Computed values

One Kr atom in a-HfAl₂O₅ was studied in r2SCAN+rVV10 (remark: not checked against measurements; a learned potential made the glass; in some cells counted from a lower form of the glass), where its solution energy at the lowest site (from the free gas, negative if bound, median over 5 cells) equals 1.73 eV and its solution energy at the lowest site with zero-point energy (from the free gas, negative if bound, median over 5 cells) equals 1.76 eV.

Within PBE0-D3(BJ) on r2SCAN+rVV10 geometries, one Kr atom in a-TiSi₂O₆ (remark: not checked against measurements; a learned potential made the glass; in some cells counted from a lower form of the glass) is found to have a solution energy at the lowest site (from the free gas, negative if bound, median over 5 cells) of -0.26 eV.